DFT results

formula  case  method  result
gas-phase oxidative-addition pathway from Ru(CO)₃ + SiHCl₃ to RuH(SiCl₃)(CO)₃  -  ωB97X-D3(BJ)  r_Si–H (broken bond, product geometry) 2.78 angstrom; MBO(Si···H) for the cleaved bond in the product 0.00; distance between the newly bonded Ru and Si atoms in the product 2.26 angstrom; Mayer bond order of the new Ru-Si bond in the product 1.06; distance between the newly bonded Ru and H atoms in the product 1.63 angstrom; Mayer bond order of the new Ru-H bond in the product 0.82
first transition state in the aqueous oxidation of the Si-H bond of Si(SiH3)(OH)2-H (a cluster model of silicon) by ClO⁻  3 further explicit waters, etchant at 1 mol/L, multistep oxidation; at this point: Si-O forms  B3LYP-D4/C-PCM  r(Si–H_leaving) 1.479 angstrom; imaginary frequency magnitude 57 cm⁻¹; Si-O distance (forming bond) 2.263 angstrom; angle θ between the incipient bond and the bond to the leaving group (LG) 79 deg
transition state in the aqueous oxidation of the Si-H bond of SiH2(SiH3)-H (a cluster model of silicon) by H2SO5  3 further explicit waters, etchant at 1 mol/L, its parts already together, one-step oxidation; at this point: Si-O forms, H-O forms, Si-H breaks, O-O breaks and H transfer  B3LYP-D4/C-PCM  r(Si–H_leaving) 1.586 angstrom; imaginary frequency magnitude 775 cm⁻¹; Si-O distance (forming bond) 2.908 angstrom; angle θ between the incipient bond and the bond to the leaving group (LG) 10 deg
oxidative addition (OA) saddle point of the gas-phase reaction Pt(CH₂CHCH₂)₂ + SiHCl₃ → PtH(CH₂CHCH₂)₂(SiCl₃)  on the singlet surface  ωB97X-D3(BJ)  length of the Si-H bond being cleaved 1.52 angstrom; order of the breaking silicon-hydrogen bond from Mayer analysis 0.78; Pt-Si distance (forming bond) 2.83 angstrom; Pt–Si Mayer bond order (forming bond) 0.21; Pt-H distance (forming bond) 1.85 angstrom; Pt–H Mayer bond order (forming bond) 0.18
the first transition state in the aqueous cleavage of the Si-H bond of Si(CH3)3-H (a cluster model of hydrogen-rich SiC or SiCO) by F⁻  3 further explicit waters, etchant at 1 mol/L, associative path; at this point: Si-F forms  B3LYP-D4/C-PCM  r(Si–H_leaving) 1.576 angstrom; imaginary frequency magnitude 102 cm⁻¹; Si-F distance (forming bond) 2.148 angstrom; angle θ between the incipient bond and the bond to the leaving group (LG) 174 deg
intermediate in the aqueous oxidation of the Si-H bond of Si(OH)-H on an edge of a ten-atom cage cut from silicon and capped with H, as on a (100) face (a cluster model of silicon) by H2O2 with NH3  3 further explicit waters, etchant at 1 mol/L, its parts already together, multistep oxidation; at this point: adduct  B3LYP-D4/C-PCM  r(Si–H_leaving) 1.484 angstrom
fifth transition state in the aqueous oxidation of the Si-H bond of SiF3-H by H2O2 with F⁻  3 further explicit waters, etchant at 1 mol/L, its parts already together, multistep oxidation; at this point: H-O forms, Si-H breaks and O-O breaks  B3LYP-D4/C-PCM  r(Si–H_leaving) 1.554 angstrom; imaginary frequency magnitude 612 cm⁻¹